## Si(100)-(2×1), with one OH and one H on each dimer, and every OH on the same side of the row, surface Si atom (bonded to 2 Si, and to N and Co of the adsorbate; 1.5 Å below the adsorbate-free surface's top heavy atom) beside reacted Co(CO)3(NO) (turned into C3HCoNO4 (with H from the slab, on Si)), coverage 0.85 per nm²
r2SCAN+rVV10 results
remark: the surface is metastable, as it has a lower form; other products may be lower
Si-Si bond length (min): 2.33 Å
Si-Si bond length (max): 2.36 Å
Si(surface)-N(adsorbate) bond distance: 1.79 Å
Si(surface)-Co(adsorbate) bond distance: 2.25 Å